Computed values

HSE06 on r2SCAN+rVV10 geometries predicts that wurtzite Zn0.67Mg0.33O:Sc with 4.17% cation-site substitution and 2.08% of cation sites vacant for charge compensation (zero pressure, single Zn29Mg16Sc2O48 SQS realization, uniform (no nucleation or domain walls) switching through the layered hexagonal structure) has a calculated band-gap energy (at the transition state) of 3.39 eV.